Q: What does PBE give for a neutral W_Hf center in cubic ordered Hf0.5Ti0.5W2 (F-43m) (24 atoms/cell)?
A: The DOS within ~0.4 eV of E_F is 0.527 states/eV per atom.

Task: estimate the GLLB-SC result for Bi3SbSeTe5 (Cm).
Answer: directionally averaged hole effective mass (harmonic mean) 0.167 mₑ